When CuInSb [P4/nmm] is calculated with PBEsol, the bulk modulus is 74 GPa.
We ran AFQMC on sphalerite-type cadmium telluride and found that its cohesive energy is 2.291 eV/atom. When CdTe (F-43m) is measured, the cohesive energy is 2.08 eV per atom (β, 298 K).
When Ba3Sr3SSe3Te2 [Cm] is calculated with vdW-DF-C09 (remark: doubtful: it includes the strain energy of another functional's geometry), the energy of mixing from Ba6SSe3Te2 and Sr6SSe3Te2 in the C2/m structure is 3.304 meV/atom.
We ran r²SCAN on Fe5Sn [Cmmm] and found that its lowest optical phonon at the zone centre (negative if imaginary) is 110.0 cm⁻¹.